Calculated properties

single Si atom on a freestanding h-BN monolayer with one N vacancy, the relaxed defect's two sides differ, and one is called the upper, where it lands from below; r²SCAN+rVV10; height above the sheet's mid-plane -1.38 Å; Si Bader charge 1.51 e; magnetic moment in the PAW sphere of Si 0.28 μB; shortest distance between the guest Si and the B atoms of the sheet 1.95 Å; maximum displacement magnitude u_max among sheet atoms 1.08 Å; net spin magnetic moment μs 1 μB
amorphous indium gallium zinc oxide with an atomic ratio of In:Ga:Zn = 2:1:1, Zn atom (bonded to 4 O; 2.69 Å from the defect) at interstitial H (charge -1; as a hydroxyl; nearest metals In at 2.5 Å, Zn at 2.5 Å, In at 2.6 Å, In at 2.6 Å and Zn at 2.7 Å); LAK on r²SCAN geometries (remark: such values missed their lab check; a learned potential made the glass; metals trap two of the electrons, and in HSE06 such forms are almost never as stable as charge +1); QCC C_Q for Zn-67 34.2 MHz
Si₃N₄(10-10) (β phase, clean surface + 3.0 adsorbed HCl per nm²), 1.32 nm² cell; HSE06//r²SCAN+rVV10 (remark: a rebuilt layer, which a real surface needn't reach); shift of the vacuum level from the unmodified surface, relative to the potential deep in the slab -0.44 eV
hydroxylated (-111) surface of monoclinic HfO₂, bearing 2.3 terminal and 2.3 bridging OH groups per square nanometre, reaction O-H* + Sn(NMe2)4 → O-Sn(NMe2)3* + HNMe2 (first ligand exchange), 1.31 nm² cell; r²SCAN+rVV10 (remark: this method missed its lab check on barriers); activation energy with respect to the adsorbed reactant 0.06 eV; transition-state energy relative to the separated reactants -2.33 eV; reverse barrier from the adsorbed products 0.84 eV; overall activation energy, largest rise from any state to a later one, with desorption included 0.65 eV
m-zirconium(IV) oxide, F-Ge pair (F(O)–Ge(Zr)), charge +1, on the O site with 3 Zr at 2.05 to 2.16 Å; r²SCAN (remark: such values missed their lab check); initial-state contribution to the O 1s XPS binding-energy shift from the pristine crystal, averaged over 2 atoms 2.0 Å from the defect centre 0.53 eV; O 1s binding energy shift relative to defect-free bulk in the initial-state approximation (single atom 2.2 Å from the defect centre) 0.42 eV; O 1s binding energy shift relative to defect-free bulk in the initial-state approximation (single atom 2.4 Å from the defect centre) 0.49 eV; O 1s binding energy shift relative to defect-free bulk in the initial-state approximation (single atom 2.5 Å from the defect centre) -0.41 eV; O 1s binding energy shift relative to defect-free bulk in the initial-state approximation (single atom 3.1 Å from the defect centre) 0.65 eV; O 1s binding energy shift relative to defect-free bulk in the initial-state approximation (single atom 3.3 Å from the defect centre) 0.21 eV
initially bare α-quartz SiO2(0001), closed by siloxane bridges, after replacing 1.4 O per nm² by 2 F each, 1.44 nm² cell; r²SCAN+rVV10 (remark: from a provisional projection); initial mean ICOHP of intact Si–O backbonds, surface Si later bonded to 1 added F -9.12 eV; back-bond strength as mean ICOHP after modification, intact Si–O bonds of surface Si bonded to 1 added F -9.17 eV
Hf–O cleavage reaction HfF₃–OSi(OH)₃ + H₂O₂ in water (hafnium silicate cluster model, O–O bond unbroken), 3 further explicit waters, etchant at 1 mol/L, a path on which the metal first binds the new group; r²SCAN-D4/SMD//B3LYP-D4 (remark: this method missed its lab check; the change with temperature is unreliable; the metal has fewer neighbors than in many solids, so may react far more easily than its film; the metal may hold too few waters; ωB97M-V's barriers on metals are below measured ones; forms with a further bridge, which can be much lower, were left out); log10 of the per-bond transition state theory rate in s⁻¹ at 80 °C in 1 M etchant 5.4
gaseous Re(NH2), name: amidorhenium; ωB97X-D3(BJ); harmonic frequency 1 of 6 (lowest to highest) 393 1/cm; harmonic frequency 2 of 6 (lowest to highest) 686 1/cm; harmonic frequency 3 of 6 (lowest to highest) 706 1/cm; harmonic frequency 4 of 6 (lowest to highest) 1534 1/cm; harmonic frequency 5 of 6 (lowest to highest) 3535 1/cm; harmonic frequency 6 of 6 (lowest to highest) 3635 1/cm
cation–anion codoped Pca2₁ HfO₂ (Nb on 6.25% of cation sites, N on 3.12% of anion sites), stress-free, one quasi-random Hf30Nb2O62N2 cell, uniform polarization reversal through the tetragonal structure; r²SCAN (remark: the same calculation in r2SCAN+rVV10 missed its lab check; the tetragonal structure is distorted; real films switch at far lower fields); forward-switching intrinsic Ec, from the steepest gradient of the energy–polarization path 15.8 MV/cm; intrinsic Ec from the steepest slope of the path (backward) 18.8 MV/cm
GaAs (gallium monoarsenide) in F-43m, substitutional Mn solute on the Ga site at a coherent (111) twin boundary, a rotation twin, charge -1; r²SCAN (remark: not checked against measurements); dopant segregation energy at the site closest to the fault plane, taken from the side of the polar fault with the lower dopant energy, negative values meaning segregation is favored -0.021 eV
SiGe (space group F-43m) doped with 8.7×10²⁰ cm⁻³ Sn occupying 3.7% of the Ge sublattice, ordered alloy, periodic array of neutral dopants, at the undoped r2SCAN lattice, no spin-orbit coupling; HSE06 on r²SCAN geometries (remark: not checked against measurements); VBM shift upon doping, with host-core alignment 0.037 eV; Bloch character retained by the valence band edge 98 %; atom-projected weight of Sn at the valence band edge EV 4.3 %; ΔEC on doping (host-core aligned) 0.004 eV; spectral weight retained by the conduction band edge 99 %; Sn-projected weight of the conduction-band edge 2.2 %
bare Ru(0001), Si atom (in C3H9Si; bonded to 3 C, and to 3 Ru of the surface) of reacted SiMe3Cl (split into C3H9Si (on Ru) and Cl (on Ru)), coverage 0.99 per nm²; RPBE ΔSCF on r²SCAN+rVV10 geometries (remark: not checked against measurements; other products may be lower); work-function-corrected Si 2p3/2 BE shift (adsorbate-free surface Φ added) relative to Si bonded to 3 C and Cl in gas-phase TMSCl -2.25 eV
non-polar orthorhombic (Pbcn) HfO2 with Y on 6.25% of the cation sites and compensating vacancies on 1.56% of the O sites, with the dopants filling adjacent cation planes in turn, normal to the polar phase's b axis, stress-free, Hf30Y2O63 cell; r²SCAN+rVV10; average Bader charge of Y 2.25 e; average Bader charge of Hf 2.73 e; average Bader charge of O -1.37 e
CoAl in Pm-3m, F trapped at a vacancy of Al; PBEsol on rescaled r²SCAN geometries (remark: not checked against measurements; run without spin, though r2SCAN would give the crystal moments; run without spin, though it lies lower with spin); base-10 logarithm of the number of vacancies per host atom needed to bind half of the fluorine atoms at 100 °C -38.6; base-10 logarithm of the number of vacancies per host atom needed to bind half of the fluorine atoms at 400 °C -22.1; base-10 logarithm of the number of vacancies per host atom needed to bind half of the fluorine atoms at 800 °C -14.5
bare anatase TiO₂ (101) slab, etch step SF6(g) → F (on 1 Ti) + SF5 (on 1 O) (SF6 breaking its S-F bond), 1.16 nm² cell; HSE06-D3(BJ)//r²SCAN+rVV10 (remark: not checked against measurements); reaction barrier with respect to the adsorbed reactant 2.71 eV; transition-state energy relative to the separated reactants 2.37 eV; reverse activation barrier, Ea,rev 3.59 eV; Ea,overall (largest rise from any state to a later one) 2.71 eV
InGaZnO₄ in the amorphous state, Zn atom (with a share of the trapped electrons; neighbours O at 1.99, 2.02, 2.04 and 2.19 Å; nearest metal In at 2.73 Å; 2.15 Å from the defect) at an O vacancy (charge 0; the missing O was bonded to 2 In, 1 Ga and 1 Zn; nearest metals In at 2.1 Å, Zn at 2.2 Å, In at 2.3 Å, Ga at 2.4 Å and Zn at 3.3 Å); r²SCAN ΔSCF (remark: not checked against measurements; a learned potential made the glass); zinc 2p core-level binding energy minus its mean value in the film without defects -0.29 eV
surface reaction between IrCl₃* and SiH₃* giving IrCl₂* and SiH₃Cl* on iridium (111); r²SCAN+rVV10//rev-vdW-DF2 (remark: this method puts whole depositions too far uphill; a bond is so stretched that an adsorbate may be little more than its pieces); reaction energy at infinite separation of the adsorbed species 0.71 eV
clean TiN (100) facet, reaction RuCp2 → C10H9Ru* + H* (by C-H scission, with the H going to the surface's N; RuCp2 = bis(cyclopentadienyl)ruthenium) at a full inhibitor layer of butanal (bound by butanal → C4H7O* + ½ H2; 5.6 per nm²), less one molecule per cell,, 1.78 nm² cell, gas at 10 Pa; transition-state theory on r²SCAN+rVV10 (remark: not checked against measurements; a spectator ligand has slipped on or left its metal; an unconfirmed saddle; with estimated vibrations); log10 of the prefactor of the reaction from the adsorbed state in s⁻¹ at 250 °C 12.8; log10 k_fwd (k_fwd in s⁻¹, adsorbed reactant) at 250 °C -19.0
Ge (germanium), vacancy-O pair (V(Ge)–Oᵢ), at the measured lattice, charge -1, spin 1/2, about Cs symmetry, nucleus: Ge with 4 Ge at 2.45 to 2.49 Å, 4.3 Å from the atom with the most spin; PBEsol on HSE06 geometries (remark: probably depends on the cell's size; sensitive to the k-mesh); N↑ − N↓ in the atom's Voronoi cell 0.030 electrons
tetragonal P42/nmc phase of ZrO₂ with Al (6.25% of cation sites) and Gd (6.25% of cation sites), charge-balanced by vacancies on 3.12% of the O sublattice, stress-free, one quasi-random Zr28Al2Gd2O62 cell; PBEsol (remark: the same calculation in r2SCAN+rVV10 missed its lab check; a more distorted form of the stress-free polar phase is lower); relative energy (polar Pca2_1 phase = 0) -58.8 meV per formula unit
Al_Si substitutional defect at the (011) twin boundary of MnP-type NiSi, 1.51 solute atoms per nm²; r²SCAN (remark: the solute's site lies off the boundary plane); minimum Al-Ni distance 2.38 Å; minimum Al-Si distance 2.63 Å; Q_Bader of solute Al 1.97 e; dilation normal to the GB plane relative to the clean GB 0.02 Å
amorphous indium gallium zinc oxide with an atomic ratio of In:Ga:Zn = 3:1:2, O atom (bonded to 1 In and 2 Ga; 2.21 Å from the defect) at interstitial H (charge -1; as a hydroxyl; nearest metals In at 2.6 Å, In at 2.6 Å, Ga at 2.7 Å, Zn at 2.8 Å and In at 3.1 Å); r²SCAN (remark: not checked against measurements; a learned potential made the glass; it may ionize in a larger cell; metals trap two of the electrons, and in HSE06 such forms are almost never as stable as charge +1; without the cell's charged background, about 0.2 eV higher per unit of positive charge; with the core hole its sign may differ); initial-state O 1s core-level binding energy shift relative to the O average in the defect-free film 0.30 eV; initial-state O 1s core-level shift (CLS) from the same atom's binding energy in the pristine structure -0.17 eV
amorphous indium gallium zinc oxide with an atomic ratio of In:Ga:Zn = 4:2:3, In atom (bonded to 6 O; 3.96 Å from the defect) at an O vacancy holding one H (charge -1; as H on metal; the missing O was bonded to 3 In and 1 Zn; nearest metals In at 1.9 Å, In at 2.2 Å, In at 2.2 Å, In at 2.4 Å and Zn at 2.9 Å); r²SCAN (remark: such values missed their lab check, which had only other elements; a learned potential made the glass; it may ionize in a larger cell; metals trap two of the electrons, and in HSE06 such forms are almost never as stable as charge +1); ¹¹⁵In nuclear quadrupole coupling constant (C_Q) 222 MHz; η (EFG) 0.76
Nb (columbium), migration of the F interstitial, path: the lowest for long-range travel; PBEsol (remark: an unconfirmed saddle; this method missed its lab check); volume of migration, defined as +∂Em/∂p 1.7 Å3